tetragonal Cs₂Sr₂PAs [P4mm, No. 99] / DFT-PBEsol / frequency of the lowest Γ-point optical mode (negative values denote imaginary frequencies) 32.22 cm-1
rhombohedral LaH₂Br [R3̄m, No. 166] / rev-vdW-DF2 / frequency of the lowest Γ-point optical mode (negative values denote imaginary frequencies) 41.37 cm-1
tetragonal Nd₂FeCoO₆ [P4/mmm, No. 123] / PET-OMat-S (machine-learned potential) / frequency of the lowest Γ-point optical mode (negative values denote imaginary frequencies) -63.59 cm-1
C5H4N2O2 [P21/m], at 4 GPa / HSE06+D3(BJ) / frequency of the lowest Γ-point optical mode (negative values denote imaginary frequencies) 61.89 cm-1
tetragonal cesium tellurate [I4/mmm, No. 139] / DFT-r2SCAN / frequency of the lowest Γ-point optical mode (negative values denote imaginary frequencies) 79.02 cm-1
tetragonal BaCuSn₃ [I4mm, No. 107] / SevenNet-l3i5 (machine-learned potential) / frequency of the lowest Γ-point optical mode (negative values denote imaginary frequencies) 28.25 cm-1
cubic CaZrIrAl [F4̄3m, No. 216] / MACE-MPA-0 (machine-learned potential) / frequency of the lowest Γ-point optical mode (negative values denote imaginary frequencies) 120.2 cm-1
orthorhombic RhFe₃ [Pmmn, No. 59] / DFT-r2SCAN (remark: doubtful: it relaxed to a cell whose proportions differ from the given one's by over 8%) / frequency of the lowest Γ-point optical mode (negative values denote imaginary frequencies) -64.31 cm-1
TaMo6 [R-3m] / DFT-PBEsol / frequency of the lowest Γ-point optical mode (negative values denote imaginary frequencies) 156.6 cm-1
rhombohedral Rh₄Ir [R3̄m, No. 166] / PET-OMat-S (machine-learned potential) / frequency of the lowest Γ-point optical mode (negative values denote imaginary frequencies) 75.60 cm-1
K5CuO2Te [P4/mmm] / SevenNet-0 (machine-learned potential) / frequency of the lowest Γ-point optical mode (negative values denote imaginary frequencies) 57.48 cm-1
orthorhombic Ir₂PtNi [Pmm2, No. 25] / MACE-MPA-0 (machine-learned potential) / frequency of the lowest Γ-point optical mode (negative values denote imaginary frequencies) 88.49 cm-1